DFT results

Q: What does MEAM (force field) give for Ag₈Cu (P3̄1m)?
A: The shear modulus (Hill average) is 35.37 GPa, the Young's modulus (Hill average) is 96.28 GPa, the elastic constant C11 is 175.4 GPa, the elastic constant C12 is 91.44 GPa, the elastic constant C13 is 79.01 GPa and the elastic constant C33 is 189.9 GPa.

Task: estimate the LDA (VWN) result for L12 UAl₃ (111) (film thickness 9.7 Å) (remark: not the ground state).
Answer: net magnetic moment 0.49 μB/atom

Q: What does LDA give for AgHg₂BSe₄ (100) (I4̄) (film thickness 14.4 Å)?
A: The computed smallest direct gap is 0.470 eV.

Q: What does r2SCAN give for Ag4B4TeSSe6 (P1)?
A: The formation energy is -0.12 eV/atom.

Task: estimate the HSE06 result for Sr₃Co₂O₄Cl₂ (101) (I4/mmm) (film thickness 3.8 Å).
Answer: largest spin moment on one atom 2.532 μB

Task: estimate the PET-OMAD-S (machine-learned potential) result for a neutral Sn monovacancy (site 5 of 6) in Sn₃Ge₃Si (Cm) (42-atom supercell, referenced to the pure elements).
Answer: formation energy 1.24 eV

Task: estimate the HISS result for substitutional N on the O site in MoOCl₃ (C2) (1 out of 6) (remark: doubtful: the result may have an error that comes from the set-up or the analysis).
Answer: largest spin moment on one atom 0.515 μB

Task: estimate the HISS result for Hf₆HgBi₂ (P6̄2m).
Answer: density of states within about 0.4 eV of the Fermi level 0.402 states/eV per atom

Q: What does PBEsol give for the (100) surface of Sr2In3 (Fdd2) (8.5 Å film)?
A: The surface energy is 0.68 J/m2.

Q: What does r2SCAN give for Mo₂RuCu (110) (P4mm) (film thickness 6.7 Å)?
A: The work function is 5.00 eV.

Q: What does r2SCAN give for corundum-type In₂O₃?
A: The lattice constant a is 5.508 Å and the lattice constant c is 14.56 Å.
In experiments on In2O3 (R-3c), a = 5.478, c = 14.51 Å (rhombohedral).

Q: What does r2SCAN give for the (010) surface of CsRbTlBi (Imm2) (9.4 Å film)?
A: The computed smallest direct gap is 0.495 eV.

Q: What does HSE06 give for CsNiCl3-type RbCoCl₃?
A: The net magnetic moment is 0.60 μB/atom.

Q: What does r²SCAN+D3(BJ) give for substitutional As on the Te site (site 1 of 3) in ordered GaTe₀.₃₇₅Se₀.₆₂₅ (Pm) (1 out of 6)?
A: The lattice constant a is 6.681 Å, the lattice constant b is 3.862 Å, the lattice constant c is 16.20 Å and the change in volume per atom is -2.412 %.

Task: estimate the HSEsol result for Hf₃Zn₂In (101) (P4/mmm) (film thickness 11.7 Å).
Answer: computed band gap 0.00 eV

Q: What does PBEsol give for Sc₂Mn₂CSi₂ (100) (I4/mmm) (film thickness 5.7 Å)?
A: The work function is 4.00 eV.